Calculated properties

C<sub>6</sub>H<sub>6</sub>N<sub>4</sub>O<sub>2</sub> (P-1) (+1% biaxial strain in the (100) plane) was studied in r2SCAN+D3(BJ) (remark: doubtful), where its conduction-band effective mass equals 2.50 m0.

Within GLLB-SC, Mg<sub>2</sub>PbTe<sub>4</sub>Zn (Pm) (on the lattice of Mg2HgZnTe4) is found to have a conduction-band effective mass of 0.24 m0.

chalcopyrite GeP<sub>2</sub>Zn was studied in DFT (PBEsol), where its conduction-band effective mass equals 0.35 m0.

Within r2SCAN+D3(BJ), S<sub>3</sub>Se<sub>5</sub>W<sub>4</sub> (Pm) (-0.8% biaxial strain in the (001) plane) (remark: doubtful) is found to have a conduction-band effective mass of 0.48 m0.

Within DFT (r2SCAN), CdPb<sub>5</sub>S<sub>3</sub>Se<sub>3</sub> (P4/mmm) is found to have a conduction-band effective mass of 0.23 m0.

Within GLLB-SC, B<sub>2</sub>Cl<sub>3</sub>I<sub>3</sub> (P-6) is found to have a conduction-band effective mass of 2.35 m0.

NaMgSbI6 (P312) was studied in DFT (LDA) (remark: doubtful), where its conduction-band effective mass equals 0.90 m0.

Within DFT (LDA), I<sub>5</sub>TlZn<sub>2</sub> (C2) (on the lattice of CsZn2I5) is found to have a conduction-band effective mass of 0.83 m0.